Crystal; Symmetry; Case; Method; Result
YSc; P-6m2; +0.75% uniaxial strain along [0001]; PET-MAD-S 1.6 (machine-learned potential); "elastic strain energy 0.387 meV atom⁻¹; σ_uniaxial (tensile > 0) 0.542 GPa"
cerium zirconium oxide Ce3ZrO8; No. 123; P-4m2 symmetry prior to optimization; SevenNet-0+D3(BJ) (machine-learned potential); formation enthalpy -3.5 eV atom⁻¹